DFT results

Calculations on copper(110) [Fm3̄m] on yttrium dititanate (110) [Fd3̄m], coincidence cell 2 with r²SCAN+rVV10 with HSE06 band edges (remark: this method failed a lab check: a barrier's change between two metals on one substrate) yield a barrier height ΦBn of 0.597 eV and a barrier height ΦBp of 3.90 eV. Calculations on silver(110) [Fm3̄m] on KNdS₂(101̄4) [R3̄m] with r²SCAN+rVV10 with HSE06 band edges (remark: this method failed a lab check: a barrier's change between two metals on one substrate; 4f levels left out) yield a barrier height ΦBn of 0.595 eV and a barrier height ΦBp of 2.48 eV. With r²SCAN+rVV10 with HSE06 band edges, we obtain for yttrium disilicide (101̄0) [P6/mmm] on SnF₃(100) [Fm3̄m], coincidence cell 2 (remark: this method failed a lab check: a barrier's change between two metals on one substrate) a barrier height ΦBn of 1.05 eV and a barrier height ΦBp of 2.92 eV. With r²SCAN+rVV10 with HSE06 band edges, we obtain for potassium chloride (001) covered by nickel(111) a barrier height ΦBn of 2.69 eV. Calculations on an yttrium/gallium arsenide (001) Schottky contact with r²SCAN with HSE06 band edges (remark: this method failed a lab check: a barrier's change between two contacts on one III–V crystal; this method failed a lab check: a barrier's change between two nitrides or other such compounds on Si or Ge) yield a barrier height ΦBn of 0.245 eV and a barrier height ΦBp of 0.981 eV. Experiment gives Y on GaAs a Schottky barrier for electrons of 0.71 eV (film, 1e+16 carriers per cm³, MOCVD-grown GaAs, metal deposited in UHV, I-V). With r²SCAN+rVV10 with HSE06 band edges, we obtain for dinickel silicide (100) [Pnma] on silica(110) [I4̄2d] (remark: this method failed a lab check: a barrier's change between two metals on one substrate) a barrier height ΦBn of 3.68 eV and a barrier height ΦBp of 4.15 eV. With r²SCAN+rVV10 with HSE06 band edges, we obtain for palladium(110) [Fm3̄m] on indium antimonide (110) [F4̄3m] (remark: this method failed a lab check: a barrier's change between two metals on one substrate) a barrier height ΦBn of -0.216 eV and a barrier height ΦBp of 0.305 eV. With r²SCAN+rVV10 with HSE06 band edges, we obtain for Pnma Ni2Si(001) on P63/mmc AgCoO2(0001) (remark: this method failed a lab check: a barrier's change between two metals on one substrate) a barrier height ΦBn of 1.50 eV and a barrier height ΦBp of 1.29 eV. With r²SCAN+rVV10 with HSE06 band edges, we obtain for ML α-In₂Se₃ (octahedral indium down) in contact with titanium(112̄0) (remark: the sheet didn't stay whole; this method failed a lab check: a barrier's change between two contacts, against spectra) a barrier height ΦBn of -0.150 eV and a barrier height ΦBp of 1.69 eV. With r²SCAN+rVV10 with HSE06 band edges, we obtain for terbium(101̄1) [P6₃/mmc] on cadmium selenide (101̄0) [P6₃mc] (remark: this method failed a lab check: a barrier's change between two metals on one substrate; 4f levels left out) a barrier height ΦBn of -0.0524 eV and a barrier height ΦBp of 1.51 eV. With r²SCAN+rVV10 with HSE06 band edges, we obtain for Nb₂B₃(010) [Cmcm] on barium fluoride (110) [Fm3̄m] (remark: this method failed a lab check: a barrier's change between two metals on one substrate) a barrier height ΦBn of 1.73 eV and a barrier height ΦBp of 7.11 eV. With r²SCAN+rVV10 with HSE06 band edges, we obtain for zirconium dihydride (112) [I4/mmm] on zinc monoantimonide (010) [Pbca] (remark: this method failed a lab check: a barrier's change between two metals on one substrate) a barrier height ΦBn of 0.388 eV and a barrier height ΦBp of 0.276 eV. With r²SCAN+rVV10 with HSE06 band edges, we obtain for ML molybdenum ditelluride in contact with PtTe (remark: this method failed a lab check: a barrier's change between two contacts, against spectra) a barrier height ΦBn of 0.947 eV and a barrier height ΦBp of 0.429 eV. Calculations on La₂BiO₂(101) [I4/mmm] on indium phosphide (110) [F4̄3m] with r²SCAN+rVV10 with HSE06 band edges (remark: this method failed a lab check: a barrier's change between two metals on one substrate) yield a barrier height ΦBn of 0.747 eV and a barrier height ΦBp of 0.634 eV. With r²SCAN+rVV10 with HSE06 band edges, we obtain for gold(111) [Fm3̄m] on Mg₃P₂O₈(011) [P2₁/c] (remark: this method failed a lab check: a barrier's change between two metals on one substrate) a barrier height ΦBn of 3.58 eV and a barrier height ΦBp of 3.66 eV. Calculations on niobium(100) [Im3̄m] on xenon(100) [Fm3̄m] with r²SCAN+rVV10 with HSE06 band edges (remark: this method failed a lab check: a barrier's change between two metals on one substrate) yield a barrier height ΦBn of 1.69 eV and a barrier height ΦBp of 5.28 eV. With r²SCAN+rVV10 with HSE06 band edges, we obtain for TbZn(100) [Pm3̄m] on copper cadmium tin sulfide (001) [I4̄2m] (remark: this method failed a lab check: a barrier's change between two metals on one substrate; 4f levels left out) a barrier height ΦBn of 0.0360 eV and a barrier height ΦBp of 1.03 eV. With r²SCAN with HSE06 band edges, we obtain for Os on ZnTe(001) (remark: this method failed a lab check: a barrier's change between two contacts on one III–V crystal; this method failed a lab check: a barrier's change between two nitrides or other such compounds on Si or Ge) a barrier height ΦBn of 1.60 eV and a barrier height ΦBp of 0.359 eV. With r²SCAN+rVV10 with HSE06 band edges, we obtain for ML bismuth oxybromide in contact with iridium(100) (remark: this method failed a lab check: a barrier's change between two contacts, against spectra) a barrier height ΦBn of -0.238 eV and a barrier height ΦBp of 3.35 eV. With r²SCAN+rVV10 with HSE06 band edges, we obtain for ruthenium(0001) [P6₃/mmc] on cadmium diarsenide (100) [I4₁22] (remark: this method failed a lab check: a barrier's change between two metals on one substrate) a barrier height ΦBn of -0.138 eV and a barrier height ΦBp of 1.05 eV. With r²SCAN with HSE06 band edges, we obtain for a tungsten disilicide/boron phosphide (001) Schottky contact (remark: this method failed a lab check: a barrier's change between two contacts on one III–V crystal; this method failed a lab check: a barrier's change between two nitrides or other such compounds on Si or Ge) a barrier height ΦBn of 0.922 eV and a barrier height ΦBp of 1.03 eV. With r²SCAN+rVV10 with HSE06 band edges, we obtain for P63/mmc Re(0001) on F-43m BAs(110) (remark: this method failed a lab check: a barrier's change between two metals on one substrate) a barrier height ΦBn of 1.06 eV and a barrier height ΦBp of 0.689 eV. With r²SCAN+rVV10 with HSE06 band edges, we obtain for Fm-3m VN(100) on I4/mmm Na4OI2(001) (remark: this method failed a lab check: a barrier's change between two metals on one substrate) a barrier height ΦBn of 1.68 eV and a barrier height ΦBp of 2.05 eV. Calculations on P6222 NbSi2(10-11) on P-4m2 InGaSb2(100) [zincblende (110)] with r²SCAN+rVV10 with HSE06 band edges (remark: this method failed a lab check: a barrier's change between two metals on one substrate) yield a barrier height ΦBn of -0.108 eV and a barrier height ΦBp of 0.221 eV. Calculations on calcium zirconate (001) covered by CuZn(110) with r²SCAN+rVV10 with HSE06 band edges yield a barrier height ΦBn of 2.05 eV. With r²SCAN+rVV10 with HSE06 band edges, we obtain for scandium digermanide (001) [Cmcm] on gallium nitride (110) [F4̄3m] (remark: this method failed a lab check: a barrier's change between two metals on one substrate) a barrier height ΦBn of 0.671 eV and a barrier height ΦBp of 2.33 eV. With r²SCAN+rVV10 with HSE06 band edges, we obtain for magnesium fluoride (110) covered by gold(001) a barrier height ΦBn of 3.35 eV. With r²SCAN+rVV10 with HSE06 band edges, we obtain for Fm-3m Pt(110) on Pmc21 ScAlN2(110) [wurtzite (10-10)] (remark: this method failed a lab check: a barrier's change between two metals on one substrate) a barrier height ΦBn of 2.65 eV and a barrier height ΦBp of 1.56 eV. With r²SCAN+rVV10 with HSE06 band edges, we obtain for lanthanum monosulfide (100) [Fm3̄m] on tetraindium triselenide (010) [Pnnm] (remark: this method failed a lab check: a barrier's change between two metals on one substrate) a barrier height ΦBn of -0.217 eV and a barrier height ΦBp of 0.840 eV. Calculations on gold(111) [Fm3̄m] on Ba₄As₂O(001) [I4/mmm] with r²SCAN+rVV10 with HSE06 band edges (remark: this method failed a lab check: a barrier's change between two metals on one substrate) yield a barrier height ΦBn of 0.786 eV and a barrier height ΦBp of 0.347 eV. Calculations on diyttrium carbide (0001) [R3̄m] on MgAl₂Se₄(0001) [R3̄m] with r²SCAN+rVV10 with HSE06 band edges (remark: this method failed a lab check: a barrier's change between two metals on one substrate) yield a barrier height ΦBn of 0.430 eV and a barrier height ΦBp of 1.53 eV. With r²SCAN+rVV10 with HSE06 band edges, we obtain for titanium(0001) [P6₃/mmc] on magnesium oxide (100) [Fm3̄m], coincidence cell 2 (remark: this method failed a lab check: a barrier's change between two metals on one substrate) a barrier height ΦBn of 1.88 eV and a barrier height ΦBp of 4.81 eV.